Simulation summary

Compound; Space group; Theory; Remark; Alloy formation enthalpy from the P3̄m1 parent compounds Mg₃Sb₂ and Mg₃Bi₂ [meV per atom]
Mg6Bi3Sb; Cm; LAK; doubtful: it includes the strain energy of another functional's geometry; 3.170